First-principles data

formula & space group & system & functional & remark & result \\
\hline
CaPd2As2 & No. 139 & neutral As(Pd) center, 25 atoms/cell & r2SCAN & - & electronic density of states near the Fermi level (within about 0.4 eV) 0.342 states/eV per atom \\
ZrCu5 & F-43m & neutral N interstitial, 24-atom cell & PBEsol & - & electronic density of states near the Fermi level (within about 0.4 eV) 0.411 states/eV per atom \\
FePdPb4 & No. 97 & Cu(Fe) center, 12.5% Cu doping & PBEsol & - & electronic density of states near the Fermi level (within about 0.4 eV) 0.722 states/eV per atom; spin polarization around the Fermi energy -34.19 %; net magnetic moment of the simulation cell (spin only) 17.91 μ_B; maximum local spin moment 2.671 μ_B \\
molybdenum mononitride (MoN) & No. 194 & neutral V(Mo) center (site 1 of 2), 32 atoms/cell & r2SCAN & doubtful: the average over energy may be far from the value at the Fermi level itself, and can even change the other way & electronic density of states near the Fermi level (within about 0.4 eV) 0.351 states/eV per atom \\
GeTeSe & - & free-standing 2D crystal & r2SCAN & - & electronic density of states near the Fermi level (within about 0.4 eV) 0.351 states/eV per atom \\
TaTi3Si4 & No. 47 & W(Ti) center (site 2 of 3), site fraction 1/12 & PBEsol & - & electronic density of states near the Fermi level (within about 0.4 eV) 0.577 states/eV per atom \\
Ni2GeSi & No. 11 & Co(Ni) center (site 1 of 2), 12.5% Co doping & PBEsol & - & electronic density of states near the Fermi level (within about 0.4 eV) 0.297 states/eV per atom \\
TaSiC2 & No. 156 & - & PBE & - & electronic density of states near the Fermi level (within about 0.4 eV) 0.352 states/eV per atom \\
GdScSi2 & No. 38 & neutral V(Si) center (site 2 of 2), 28 atoms/cell & r2SCAN & - & electronic density of states near the Fermi level (within about 0.4 eV) 0.565 states/eV per atom; spin polarization around the Fermi energy -1.38 %; net magnetic moment of the simulation cell (spin only) 53.47 μ_B; maximum local spin moment 7.182 μ_B \\
TiVSi4 & P2/c & neutral Ti vacancy, 24-atom cell & LDA & - & electronic density of states near the Fermi level (within about 0.4 eV) 0.345 states/eV per atom \\
ZrCo2 & No. 227 & neutral N(i) center, 24 atoms/cell & PBEsol & - & electronic density of states near the Fermi level (within about 0.4 eV) 1.147 states/eV per atom; net magnetic moment of the simulation cell (spin only) 0.018 μ_B; maximum local spin moment 0.004 μ_B \\
Hf3TiN4 & No. 166 & S(N) center (next to 6 Hf), site fraction 1/16 & PBE & - & electronic density of states near the Fermi level (within about 0.4 eV) 0.337 states/eV per atom \\